crystal, symmetry, system, theory, remark, result
"hydroxylated bixbyite In2O3(111), with 3.4 bridging OH per nm²", -, "O atom (in C9H21O3Ti; bonded to C and Ti, and to In of the surface; one of 2 alike) of the adsorbed product of the step O-H* + Ti(OiPr)4 → O-Ti(OiPr)3* + iPrOH, coverage 0.56 per nm²", HSE06 ΔSCF on r²SCAN+rVV10 geometries, not checked against measurements; the product may have lower forms, core-level O 1s binding-energy shift (relative to O bonded to C and Ti in gaseous Ti(OiPr)4) -0.51 eV
wurtzite GaN, -, "pair made of substitutional scandium on the gallium site and substitutional fluorine on the nitrogen site, total magnetization (μB): 1 for q = +1, 0 for q = 0", HISS, one charge is never the lowest (negative U); it has rearranged away from the named sites; this method missed its lab check, transition level above valence band (+1/0) 2.92 eV; transition level below conduction band (+1/0) 1.13 eV
monoclinic ZrO2, P21/c, "La on Zr's site next to Ti on Zr's site, charge 0, spin 1/2, about C1 symmetry, nucleus: La with 7 O at 2.24 to 2.50 Å, part of the defect, 4.49 Å from the atom with the most spin", PBEsol on HSE06 geometries, "a lower, rearranged state exists", net spin on the atom (in its Voronoi cell) 0.012 electrons
reactant complex of the gas-phase abstraction Ru(CH3)Cp(CO)2 + CH3 → Ru(CH2)Cp(CO)2 + CH4, -, 2S+1 = 2, ωB97X-D3(BJ), -, C-H distance (bond that the reaction breaks) 1.10 Å; C-H Mayer bond order (bond that the reaction breaks) 0.96; C-H distance (bond that the reaction forms) 2.82 Å; C-H Mayer bond order (bond that the reaction forms) 0.00
gaseous Cu(acac)(C2Me2), -, name: (acetylacetonato)(2-butyne)copper, B2GP-PLYP-D3(BJ)//ωB97X-D3(BJ), not checked against measurements; the double hybrid and the other functionals disagree, adiabatic ionization energy 8.03 eV
adsorbate-free Cu(110), -, "surface Cu atom (bonded to 7 Cu, and to Cl of the adsorbate; 0.1 Å above the adsorbate-free surface's top heavy atom; one of 2 alike) beside the adsorbed product of the step SiH2Cl2 → SiH2Cl* + Cl*, surface coverage 0.93 nm⁻²", r²SCAN on r²SCAN+rVV10 geometries, the product may have lower forms, "Bader charge of Cu (ground state) 0.21 e; Bader charge of Cu (with the core hole, counting its charge) 0.69 e"
diamond (C), -, "pair made of a nitrogen substitutional and an aluminum substitutional, charge -1, spin 1/2, about Cs symmetry, nucleus: C with 4 C at 1.53 to 1.55 Å, 2.36 Å from the atom with the most spin", r²SCAN on HSE06 geometries, -, net spin on the atom (in its Voronoi cell) 0.016 electrons
Si3Ge (P-4m2) with Be on 6.25% of the Ge sites (7.5×10²⁰ cm⁻³), -, "ordered alloy, periodic array of neutral dopants, at the undoped r2SCAN lattice, no spin-orbit coupling", TASK on r²SCAN geometries, the same calculation in HSE06 missed its lab check, optical effective mass (undoped host with as many holes in rigid bands) 0.344 m_e; unscreened plasma energy (undoped host with as many holes in rigid bands) 2.46 eV
"single Ag atom adsorbed at an A-type, square-microfaceted step of Re(0001)", -, -, transition-state theory on RPBE with r²SCAN+rVV10's prefactor, the same calculation in r2SCAN+rVV10 missed its lab check on barriers, rate per path of descending the step by a hop (25 °C) 5.4e+08 s⁻¹; rate per path of descending the step by a hop (100 °C) 2.6e+09 s⁻¹; rate per path of descending the step by a hop (250 °C) 1.5e+10 s⁻¹; rate per path of descending the step by a hop (400 °C) 4e+10 s⁻¹
amorphous In-Ga-Zn oxide (In:Ga:Zn = 2:3:1), -, "O atom (bonded to 3 Ga at 1.83 to 1.94 Å), defect-free, quenched sample 4", HSE06 on r²SCAN geometries, such values missed their lab check; a learned potential made the glass, quadrupole coupling C_Q of ¹⁷O 5.85 MHz
"Sc silicate Sc-O scission by HF with H3O⁺ (aqueous, cluster model Sc(OH)2(H2O)-OSi(OH)3)", -, "pathway with the new ligand coordinating to the metal first, 3 additional explicit waters, preformed etchant complex at 1 mol/L", PBE0-D3(BJ)/SMD//B3LYP-D4, "this method missed its lab check; the change with temperature is unreliable; the metal has fewer neighbors than in many solids, so may react far more easily than its film; the metal may hold too few waters; ωB97M-V's barriers on metals are below measured ones; forms with a further bridge, which can be much lower, were left out", "log10 of the Eyring rate per bond in s⁻¹ (80 °C, 1 mol/L of preassociated etchant) 4.8"
V_O defect in the vicinity of the interface between a-Al2O3 and the (11-20) surface of ZnO, -, "interface 2, 5.6 Å into ZnO, 4×Zn coordination", HISS, one site in one model; the same calculation in HSE06 missed its lab check, transition level above valence band of ZnO (+2/0) 2.25 eV